DFT results

## CoRh2S4 (Fd-3m)
SevenNet-0 (machine-learned potential) results
formation energy per atom: -0.46 eV per atom

## Na₂Nb₂Se₃S (P3m1), neutral Na vacancy (V_Na) (next to 3 S and 3 Se), 32 atoms per supercell, pure elements as reference
LDA results
remark: doubtful: it includes the strain energy of another functional's geometry
defect formation energy: 1.40 eV

## MgCrP₂O₇ (C2)
HSE06 results
a-axis length: 6.661 Å
b-axis length: 8.345 Å
unit cell dimension c: 4.547 Å
lattice angle β of the conventional cell: 105.5 °

## Ga₃Al₂P₂Sb₃ (Cm)
WC results
calculated maximum gap around the Fermi energy: 0.545 eV
calculated energy separation between the highest filled and lowest empty states: 0.545 eV

## Zr₃VIn₂C₂ (P3m1)
PBEsol results
remark: without LO-TO splitting
maximum zone-center phonon frequency (no LO-TO splitting): 608 cm-1

## SrRh6Sb3As (P-6m2), Ru substituting for Rh (11-fold site), 1 in 18
HSE06 results
ΔE_sub: 0.65 eV

## Zr2TaGe6 (C222), (001) surface, 20.8 Å film
PBEsol results
surface energy γ: 1.68 J/m²

## Ru₂Al₃ (I4/mmm), Na atom occupying a Ru lattice site (Na_Ru), sublattice concentration 1/10
r2SCAN+SOC results
D(E) averaged from about 0.4 eV below to about 0.4 eV above EF: 0.296 states/eV per atom

## fergusonite LaNbO4 (C2/c), Fe substituting for Nb, 1 in 4
r²SCAN results
remark: doubtful: the cells may differ in a second way, such as a distortion that only some of them made, so their differences needn't come from the stated change
ΔE_sub: 7.29 eV

## WPt₆In (P4/mmm), Cd atom occupying an In lattice site (Cd_In), sublattice concentration 1/4
SevenNet-l3i5 (machine-learned potential) results
ΔE_sub: 0.46 eV

## V₂Rh₃ (Immm)
r²SCAN results
volume: 13.5 Å³/atom

## (110) TiNb₂Mo₃ surface (P4/mmm), 4.5 Å thick film
r²SCAN results
D(E) averaged from about 0.2 eV below to about 0.2 eV above EF: 1.357 states/eV per atom

## KZn₂BO₃Br₂ (R32), Cd atom occupying a Zn lattice site (Cd_Zn), sublattice concentration 1/14
r²SCAN results
ΔE_sub: 0.79 eV

## AgInTiS₃ (Cmcm)
PBEsol results
formation energy per atom: -0.79 eV per atom

## PtGaSi (F-43m), Sb atom occupying a Si lattice site (Sb_Si), sublattice concentration 1/8
r²SCAN results
a-axis length: 5.899 Å
average bond length at the dopant site (4 nearest neighbors): 2.652 Å
ΔV_atom/V_atom: 2.790 %

## Nb₁₄MoRh (P4/mmm), W atom occupying a Nb lattice site (W_Nb) (site 1 of 5), sublattice concentration 1/28
BEEF-vdW results
D(E) averaged from about 0.4 eV below to about 0.4 eV above EF: 1.044 states/eV per atom

## Ti2PtAl3 (P63/mmc), (10-10) surface, 13.4 Å film
HSE06 results
remark: doubtful
work function: 3.96 eV

## BeZn₃SeTe₃ (Cm)
HISS results
volume: 25.4 Å³/atom

## nickel disilicide (Fm-3m), Pt atom occupying a Si lattice site (Pt_Si), sublattice concentration 1/32
OFR2 results
remark: doubtful: it includes the strain energy of another functional's geometry
ΔE_sub: -1.35 eV

## CsBH4 (F-43m), (001) surface, 3.6 Å film
PBEsol results
surface energy γ: 0.10 J/m²

## CdCN2 (R-3m), (11-20) surface, 8.8 Å film
LDA results
remark: doubtful: it includes the strain energy of another functional's geometry
surface energy γ: 0.60 J/m²

## (110) Rh₅Ni surface (P4/mmm), 5.7 Å thick film
HSE12 results
calculated bandgap: 0.00 eV

## (110) LaPtAs surface (I4₁md), 8.9 Å thick film
HSE06 results
calculated bandgap: 0.32 eV

## CsRbSn2O3 (R-3m), P substituting for O, 1 in 12
HSE06 results
calculated maximum gap around the Fermi energy: 0.803 eV
max. atomic spin moment ms: 0.162 Bohr magnetons